Simulation summary

Na3SI (Pm-3m), relaxed from Pm-3m
functional: PBEsol
calculated energy gap: 2.37 eV

Sr2PtO2S2 (Imm2)
functional: r²SCAN
remark: doubtful
near-Fermi-level density of states (DOS, window half-width ≈ 0.2 eV): 0.080 states/eV per atom

hafnium(IV) selenide, ultrathin sheet
functional: PBE
calculated Eg (direct): 1.416 eV

Mg2ZnO3 (C2/m)
functional: PBE
lattice parameter along the a axis: 13.18 Å
b-axis length: 3.031 Å
cell parameter along the c axis: 6.048 Å
mass per unit volume: 4.579 g/cm3
avg. NN distance rNN: 2.125 Å
interaxial angle β in the conventional cell: 103.3 deg

ScGaO3 (C2/c)
functional: PBEsol
calculated Eg (direct): 2.851 eV

CuNi (R-3m), on the lattice of PdNi
functional: PBEsol
avg. Fermi velocity vF: 2.912 10⁵ m/s
largest local magnetic moment (spin contribution): 0.188 Bohr magnetons

B1 lithium chloride, +2% equibiaxial strain in (001)
functional: LDA
CBM effective mass: 0.46 mₑ

KMgP (P4/nmm)
functional: AM05
wavenumber of the lowest-lying optical phonon at the Brillouin zone centre (negative if imaginary): 108.5 1/cm

InAlO3 (R-3c)
functional: PBEsol
directional harmonic mean hole mass ⟨1/mh*⟩⁻¹: 1.690 mₑ

ScPb2TaO6 (Amm2), +0.5% uniaxial strain parallel to [001]
functional: PBEsol
first-shell Ta bond distance (max.): 1.958 Å
strain averaged over the two transverse directions: -0.104 %

B-niobia (C2/c), under uniaxial strain of -1.5% in the [100] direction, other dimensions fixed
functional: PBE
remark: doubtful
directional harmonic mean hole mass ⟨1/mh*⟩⁻¹: 3.152 mₑ

AgIn2 (Fm-3m)
functional: PBEsol
wavenumber of the lowest-lying optical phonon at the Brillouin zone centre (negative if imaginary): 106.4 1/cm